DFT-LDA gives a neutral Al vacancy (V_Al) (next to 8 Al and 4 Mo) in tetragonal TiNbMo2Al12 (space group I4/mmm) (32-atom cell) an electronic density of states near the Fermi level (within about 0.4 eV) of 0.264 states/eV per atom.
GGA-PBEsol gives neutral Sb on the Sc site (Sb_Sc) in monoclinic K2ScSbTe4 (space group P2/m) (32-atom cell, from the pure elements) a ΔEf of 2.95 eV.